Computed values

Compound & Space group & Case & Functional & Remark & Result \\
\hline
Mo(321) with an adlayer of Br atoms & - & 1.11 nm² of surface per periodic cell & rev-vdW-DF2 & a forced packing, past saturation & mean formation energy per adsorbate (12.6 per nm², against Br2(g)) -1.61 eV \\
an adlayer of Cp on Si-terminated C49-TiSi2(021) (axes a < c < b) & - & 1.9 nm² cell & rev-vdW-DF2 & - & work function (2.1 per nm²) 4.08 eV; mean Bader charge per adsorbate (2.1 per nm²) -0.63 e; work function (2.6 per nm²) 4.01 eV; mean Bader charge per adsorbate (2.6 per nm²) -1.13 e; work function (3.2 per nm²) 4.22 eV; mean Bader charge per adsorbate (3.2 per nm²) -0.75 e \\
a-Al$_{2}$O$_{3}$ with 7.2 F/nm² & - & reaction Al* + 3 F* + Zn(C2H5)2(g) → Al vacancy + AlF2(C2H5)(g) + ZnF(C2H5)(g) at a top Al atom (originally bonded to 2 O and 2 F), simulation cell with a 1.11 nm² cross-section parallel to the surface & rev-vdW-DF2//r2SCAN+rVV10 & r2SCAN+rVV10 missed its lab check on which materials etch; one patch of a glass that a learned potential made; the surface is metastable, as it has a lower form & overall reaction energy per atom removed 3.25 eV \\
Mg-Si co-doped wurtzite AlN with 4.17% Mg and 4.17% Si on the cation sites & - & zero stress, single Al$_{44}$Mg$_{2}$Si$_{2}$N$_{48}$ SQS, homogeneous polarization switching via the nonpolar h-BN-like phase & DFT-PBEsol & not checked against measurements & switching barrier 198.8 meV per formula unit; energy of the reversed state relative to the start, with the dopants left in place 0.9 meV per formula unit; spontaneous polarization (half the charge switched along c) 133.9 μC/cm² \\
adsorbate-free Si(100) with buckled Si-Si dimers in a p(2×2) arrangement & - & surface Si atom (bonded to 3 Si, and to B of the adsorbate; 0.3 Å below the adsorbate-free surface's top heavy atom) beside intact adsorbed BH3, adsorbed at an areal density of 0.85/nm² & r2SCAN+rVV10 & partly dissociated, with a bond stretched by over 18% & shortest bond length Si-Si 2.34 Å; longest bond length Si-Si 2.36 Å; bond length Si-B (to the adsorbate) 2.03 Å \\
Rh & No. 225 & Hf$_\text{Rh}$ center & PBEsol + defect scattering theory & - & residual resistivity in the dilute limit 2.66 μΩ cm per at.% \\
amorphous InGaZnO$_{4}$ & - & Zn atom (bonded to 4 O; 2.59 Å from the defect) at interstitial H (charge -1; as a hydroxyl; nearest metals In at 2.6 Å, Zn at 2.6 Å, Ga at 2.7 Å, Ga at 2.8 Å and In at 3.0 Å) & DFT-r2SCAN & such values missed their lab check; a learned potential made the glass; metals trap two of the electrons, and in HSE06 such forms are almost never as stable as charge +1; includes a lasting rearrangement of the glass & quadrupole coupling C_Q of ⁶⁷Zn 14.0 MHz; field-gradient asymmetry η 0.75 \\
amorphous TiO$_{2}$ with 4.1 OH per 100 Å² of surface & - & reaction [C6H6N]* + MoO2Cl2 → Cl* + [C6H6N]MoO2Cl at a full inhibitor layer of aniline (bound by aniline + OH* → C6H6N* + H2O; 2.7 per nm²), cell footprint 1.46 nm² & r2SCAN+rVV10 & not checked against measurements; an unconfirmed saddle; one patch of a glass that a learned potential made & transition-state energy (relative to the separated reactants) -0.61 eV; activation barrier (from the adsorbed state) 0.86 eV \\
alpha-cristobalite SiO$_{2}$ (101) surface, single silanol coverage 4.9 /nm² & - & reaction O-SiMe3* + NH3 → O-H* + SiMe3(NH2) (inhibitor's displacement; following O-H* + SiMe3(NMe2) → O-SiMe3* + HNMe2; the grafted Si is bonded to one O of the surface), cell cross-section 1.63 nm² parallel to the surface & transition-state theory on RPBE//r2SCAN+rVV10 & not checked against measurements; a higher saddle may lie on the way & log10 of the rate constant of crossing the barrier in s⁻¹ (from the adsorbed state, 300 °C) -5.0; log10 of the rate constant of crossing the barrier in s⁻¹ (from the adsorbed state, 400 °C) -2.6 \\
the gas-phase protolysis SiBr4 + N2H4 → SiBr3NHNH2 + HBr & - & - & transition-state theory with Eckart tunneling on ωB97M-V//ωB97X-D3(BJ) & this method missed its lab check on rates & log10 of the reaction probability per collision (100 °C, high-pressure limit) -10.1; log10 of the reaction probability per collision (200 °C, high-pressure limit) -9.1; log10 of the reaction probability per collision (300 °C, high-pressure limit) -8.4; log10 of the reaction probability per collision (400 °C, high-pressure limit) -7.9 \\
gas-phase dissociative electron attachment e⁻ + MoCl3(OtBu) → MoCl3⁻ + OtBu & - & - & r2SCAN-D4//ωB97X-D3(BJ) & not checked against measurements & thermochemical threshold energy at 0 K 1.25 eV \\
SiH3(NMe2) adsorbed on Si0.5Ge0.5(100), with OH on each dimer's Si and H on its Ge, on alternate sides of the row & - & molecularly adsorbed at 0.82 per nm² & r2SCAN+rVV10 & one random arrangement of the alloy & shortest hydrogen bond (O-H···N, from the surface's H to the acceptor) 1.66 Å; largest change in Si-N bond length on adsorption 0.046 Å; largest change in Si-H bond length on adsorption -0.020 Å; largest change in C-N bond length on adsorption 0.015 Å \\
gaseous MoCl3(PMe3)2 & - & name: trichlorobis(trimethylphosphine)molybdenum & ωB97M-V//ωB97X-D3(BJ) & - & Mo 4d share of the extra electron's orbital in the relaxed anion 72 %; C 2p share of the extra electron's orbital in the relaxed anion 7 %; Cl 3p share of the extra electron's orbital in the relaxed anion 6 %; P 3p share of the extra electron's orbital in the relaxed anion 5 %; share of the extra electron's orbital in the relaxed anion that lies outside the free atoms' occupied shells 5 %; root-mean-square radius of the extra electron's orbital in the relaxed anion 1.8 Å \\
gas-phase reaction P(iPr)3 → PH(iPr)2 + propene & - & - & r2SCAN-D4//PBE0-D3(BJ) & not checked against measurements & activation enthalpy at 298 K (one step) 271.4 kJ/mol \\
wurtzite AlN with Be on 12.5% of the cation sites and Ti on 12.5% of the cation sites & - & stress-free, one quasi-random Al36Be6Ti6N48 cell & DFT-HSE06 & the same calculation in r2SCAN+rVV10 missed its lab check & electromechanical coupling kt² 12.8 % \\
NiSi2 & Fm-3m & Y on Ni's site & RPBE & not checked against measurements & lowest principal value of the elastic dipole (positive if it expands the crystal) 3.7 eV; middle principal value of the elastic dipole (positive if it expands the crystal) 28.3 eV; highest principal value of the elastic dipole (positive if it expands the crystal) 28.3 eV \\
isolated neutral He–Ba diatomic system & - & lowest state found, E(AB) − E(A) − E(B) & scalar-relativistic ωB97M-V & not checked against measurements & interaction energy (2.4 Å apart) 0.482 eV; interaction energy (2.6 Å apart) 0.345 eV; interaction energy (2.8 Å apart) 0.259 eV; interaction energy (3 Å apart) 0.195 eV; interaction energy (3.25 Å apart) 0.132 eV; interaction energy (3.5 Å apart) 0.085 eV \\
vacant O site near the junction of Al$_{2}$O$_{3}$ with the (001) surface of Ge & - & 0.4 Å into the amorphous Al2O3 from interface 1, the upper (001) face of Ge against Al2O3, total charge 0, reaction: among the atoms of the O vacancy + H2, a step that breaks Ge-H, Ge-H and Al-O and forms Ge-H, Ge-H, Ge-O, O-Al, Al-O and Al-H & HISS & one path at one site in one model; a more direct path may be much lower; not checked against measurements & forward barrier 1.60 eV; reverse barrier 0.84 eV \\
NiP3 & Im-3 & - & RPBE//rev-vdW-DF2 & not checked against measurements & harmonic enthalpy of formation at 298 K (from solid Ni and black phosphorus) -0.309 eV/atom \\
reaction Co(tmeda)Cl2* + SiH3* → Co(tmeda)Cl* + SiH3Cl* on Co/Si-terminated CoSi(100) & - & tmeda: tetramethylethylenediamine & harmonic transition-state theory on rev-vdW-DF2 & this method missed its lab check on barriers; the barrier may be far too high, as the path may not begin at the reactant's lowest pose & log10 of the forward rate constant in s⁻¹ (200 °C, per site at unit coverages) 6.3; log10 of the forward rate constant in s⁻¹ (300 °C, per site at unit coverages) 7.6; log10 of the forward rate constant in s⁻¹ (400 °C, per site at unit coverages) 8.4; log10 of the backward rate constant in s⁻¹ (300 °C, per site at unit coverages) 9.8 \\
Ta & No. 229 & V$_\text{Ta}$-mediated Au$_\text{Ta}$ diffusion, path: the lowest for long-range travel & DFT-PBEsol & this method missed its lab check & migration barrier at a hydrostatic volume change of -1.5% 1.326 eV; migration barrier at a hydrostatic volume change of +1.5% 1.254 eV; migration barrier at -2% biaxial strain in the (110) plane in the most favourable orientation 1.256 eV; migration barrier at +2% biaxial strain in the (110) plane in the most favourable orientation 1.152 eV; migration barrier at -1% strain under uniaxial stress along [100] in the most favourable orientation 1.302 eV; migration barrier at +1% strain under uniaxial stress along [100] in the most favourable orientation 1.294 eV \\
polar orthorhombic Hf$_{0.5}$Zr$_{0.5}$O$_{2}$ with Ti substituting for 6.25% of the cations & - & zero stress, single Hf$_{15}$Zr$_{15}$Ti$_{2}$O$_{64}$ SQS, homogeneous polarization switching via the tetragonal phase & r2SCAN+rVV10 & this method missed its lab check; real films switch at far lower fields & intrinsic coercive field from the path's steepest slope (forward) 11.5 MV/cm; intrinsic coercive field from the path's steepest slope (backward) 14.1 MV/cm \\
amorphous Si$_{3}$N$_{4}$ surface with 4.3 NH$_{2}$ nm⁻² and 4.3 NH nm⁻² & - & reaction N-H* + RuCp2 → N-Ru(C5H5)* + CpH (RuCp2 = bis(cyclopentadienyl)ruthenium) at a full inhibitor layer of acetylacetone (enol) (bound by Hacac + NH2* → C5H7O2* + NH3; 3.4 per nm²), less one molecule per cell,, in-plane cell area 1.16 nm², pressure of the gas 10 Pa & transition-state theory on optB88-vdW//r2SCAN+rVV10 & not checked against measurements; its edge-sharing tetrahedra may be unusually reactive; one patch of a glass that a learned potential made; the slab has a lower form; with estimated vibrations & log10 of the net rate per site in s⁻¹, ignoring competing reactions (150 °C) -30.4; log10 of the net rate per site in s⁻¹, ignoring competing reactions (250 °C) -24.7; log10 of the net rate per site in s⁻¹, ignoring competing reactions (350 °C) -20.8 \\
the 180° domain wall on (10-10) in R3c LiTaO3 & - & the X wall & DFT-r2SCAN & not checked against measurements & wall energy 91.8 mJ/m²; barrier for the whole wall to move one step 13.0 mJ/m²; change in polarization across the wall 121.7 μC/cm² \\